When the recoil ejection of HfCl from the surface of initially bare monoclinic HfO2(-111), then modified (O replaced by 2 Cl: 1.5 per nm²) (kick along the outward normal to the group HfCl as a whole with ligands that it shared with its neighbours, which has 6 Hf-O, 1 Hf-Cl and 1 Cl-Hf bonds to the surface and whose Hf lies 2.49 Å below the highest atom, 1.31 nm² cell at 0 K, one trajectory after a recoil of 24.13 eV, the departing fragment being the kicked atoms with any ligands that hung on them, less any that have broken away) is calculated with r2SCAN molecular dynamics, the μ of the departing fragment within its integration spheres at 96.6 fs is 0.00 Bohr magnetons, the μ of the departing fragment within its integration spheres at 115.99 fs is 0.00 Bohr magnetons, the μ of the departing fragment within its integration spheres at 138.43 fs is 0.00 Bohr magnetons, the μ of the departing fragment within its integration spheres at 164.83 fs is 0.02 Bohr magnetons, the μ of the departing fragment within its integration spheres at 191.07 fs is 0.05 Bohr magnetons and the μ of the departing fragment within its integration spheres at 219.35 fs is 0.11 Bohr magnetons.